First-principles data

| Compound | Symmetry | Theory | Result |
|---|---|---|---|
| rhombohedral NpHgTl₂Cl₆ | R3 | r²SCAN+rVV10 | formation energy -1.5 eV per atom |
| cubic NpPaK₂O₆ | Fm3̄m | r2SCAN | calculated band gap 0.9 eV |
| CuP2 | P21/c | GW (G₀W₀@r²SCAN) | quasiparticle weight at valence top 0.74; quasiparticle weight at conduction bottom 0.76 |
| RbSc2Cl6 | C2/m | r²SCAN+rVV10 | net magnetic moment 0.0 μB per atom |
| tetragonal Ga₄RuNi₃La₂ | P4̄m2 | r2SCAN | states at the Fermi level per eV per atom of its element (La 5d) 0.69; states at the Fermi level per eV per atom of its element (La 4f) 0.072; states at the Fermi level per eV per atom of its element (Ni 3d) 0.41; states at the Fermi level per eV per atom of its element (Ru 4d) 0.44; states at the Fermi level per eV per atom of its element (Ga 4s) 0.036; states at the Fermi level per eV per atom of its element (Ga 4p) 0.44 |
| monoclinic InZn₁₁Au | C2/m | r2SCAN | colour CIELAB (L*) 93; colour CIELAB (a*) 0.00; colour CIELAB (b*) 0.00; colour CIELAB (C*) 0.00 |
| CrCo2Ni6 | Fmmm | r2SCAN | magnetisation 0.47 T; spin polarisation at Fermi level -67 % |
| trigonal HfNaRbCl₆ | P3̄1c | r²SCAN+rVV10 | electron density of states mass 12 m_e; effective density of conduction states at 300 K 1.1e+21 per cm³; distance to the next conduction band 0.00 eV; hole mass 26 m_e; hole density of states mass 29 m_e; effective density of valence states at 300 K 3.9e+21 per cm³ |
| orthorhombic VIn₂LiCl₅ | Cmc2₁ | r²SCAN+U+rVV10 | site moments (V) 2.51 μB |
| MgAg8 | I4/mmm | r2SCAN | shear modulus 29.1 GPa; Young's modulus 79.4 GPa; Poisson ratio 0.36; density 9.43 g/cm³; hydrostatic bulk modulus 96.6 GPa; universal anisotropy index 1.6 |
| orthorhombic Al₅Ni₄Y₂ | Fmmm | r2SCAN | resistivity times mean free path along worst axis 23.7 ×10⁻¹⁶ Ω m² |
| tetragonal Ru₄TiSc₃ | P4/mmm | r2SCAN | states at the Fermi level 0.60 per eV per atom |
| Y5CoTe2 | Pnma | r²SCAN+rVV10 | mean Bader charge (Y) 1.24 e; mean Bader charge (Co) -2.70 e; mean Bader charge (Te) -1.75 e |
| tetragonal Zn₂Rh₄VHf | P4/mmm | r2SCAN | nearest neighbours (Rh–Zn) 2.59 Å; nearest neighbours (V–Rh) 2.59 Å; nearest neighbours (Hf–Rh) 2.70 Å |
| rhombohedral Pd₇P₃ | R3̄ | r2SCAN | electrons per atom (filled shells, Pd 4d) 9.1; band centre from the Fermi level (filled shells, Pd 4d) -3.51 eV; electrons per atom (filled shells, P 3p) 3.5; band centre from the Fermi level (filled shells, P 3p) -5.32 eV |
| monoclinic W₃Sc₂Si₄ | P2₁/c | r2SCAN | formation energy -0.6 eV per atom |
| Rb5PdO2I | P4/mmm | r²SCAN+rVV10 shifted to the HSE06 gap | refractive index at 589 nm (across c) 2.14; refractive index at 589 nm (along c) 1.85 |
| monoclinic Sn₂Ni₂Y | C2/m | r2SCAN | colour CIELAB (L*) 71; colour CIELAB (a*) 0.00; colour CIELAB (b*) -3; colour CIELAB (C*) 3 |
| triclinic C₁₅H₉Br₃N₂O₄S | P1̄ | r²SCAN+rVV10 | mean Bader basin volume (C) 9.7 Å³; mean Bader basin volume (H) 5.0 Å³; mean Bader basin volume (O) 17.3 Å³; mean Bader basin volume (N) 13.1 Å³; mean Bader basin volume (S) 5.5 Å³; mean Bader basin volume (Br) 35.1 Å³ |
| orthorhombic GaScSr₂O₅ | - | r2SCAN | mean Bader basin volume (Sr) 16.7 Å³; mean Bader basin volume (Sc) 8.2 Å³; mean Bader basin volume (Ga) 9.5 Å³; mean Bader basin volume (O) 15.3 Å³ |
| V4MoPt5 | P4/mmm | r2SCAN | net magnetic moment 0.0 μB per atom |
| monoclinic Ni₂CuSe₃ | P2₁/m | r²SCAN+rVV10 | states at the Fermi level per eV per atom of its element (Cu 3d) 0.32; states at the Fermi level per eV per atom of its element (Ni 3d) 0.81; states at the Fermi level per eV per atom of its element (Se 4p) 0.61 |
| cubic MgRb₆Cl₈ | Fm3̄m | r²SCAN+rVV10 | mean Bader charge (Rb) 0.86 e; mean Bader charge (Mg) 1.75 e; mean Bader charge (Cl) -0.86 e |
| monoclinic Cr₂MnAg₂S₆ | C2/m | r²SCAN shifted to the HSE06 gap | refractive index at 589 nm (at 25° from c) 2.54; refractive index at 589 nm (at 16° from a) 3.33; refractive index at 589 nm (along b) 3.50 |